With r2SCAN+rVV10//rev-vdW-DF2, we obtain for the fragmentation of surface-bound Ru(CH2CHCHCH2)(CO)3 into surface-bound Ru(CH2CHCHCH2)(CO)2 and CO on the (0001) face of ruthenium initially covered by 7.5 CO/nm² (simulation cell of 1.59 nm² in the surface plane) (remark: the same calculation in rev-vdW-DF2 missed its lab check on clean surfaces' barriers; the saddle has no imaginary mode on a rigid slab; it binds differently on the clean surface) an ETS(covered) − ETS(clean), both relative to the gas phase of 0.43 eV.
With rev-vdW-DF2, we obtain for the reaction MoO2(acac)2* → MoO2(CH3C(O)CHC(CH2)O)(acac)* + H* on Mo(321) precovered with 1.2 acac per nm² (1.67 nm² cell, acac: acetylacetonate) (remark: this method missed its lab check on clean surfaces' barriers; the clean surface was searched harder than the layer; it binds differently on the clean surface) an ETS(covered) − ETS(clean), both relative to the gas phase of 1.34 eV.
With optB88-vdW//rev-vdW-DF2, we obtain for chlorine-assisted abstraction H2O2* + Cl* → OOH* + HCl* on Rh(111) precovered with 6.0 Cl per nm² (simulation cell of 1.01 nm² in the surface plane) (remark: the same calculation in rev-vdW-DF2 missed its lab check on clean surfaces' barriers; only an estimate, as no saddle converged; the clean surface's value is doubtful; the top lies below the separated reactants or products) an ETS(covered) − ETS(clean), both relative to the gas phase of 0.18 eV.